Computed values

At the r²SCAN+rVV10 level, NbI3 [C2/m] shows an average Bader charge of Nb of 1.39 e and an average Bader charge of I of -0.46 e. At the r²SCAN+rVV10 level, Y2Ag2Te3Se [Cm] shows an average Bader charge of Ag of 0.15 e, an average Bader charge of Y of 1.89 e, an average Bader charge of Te of -0.97 e and an average Bader charge of Se of -1.17 e. According to r²SCAN, Sr$_3$Mg$_3$Sn$_8$ intermetallic [#71] has an average Bader charge of Sr of 1.36 e, an average Bader charge of Mg of 1.25 e and an average Bader charge of Sn of -0.98 e. At the r²SCAN level, P5 Se1 Y6 [#12] shows an average Bader charge of Y of 1.84 e, an average Bader charge of P of -1.92 e and an average Bader charge of Se of -1.46 e.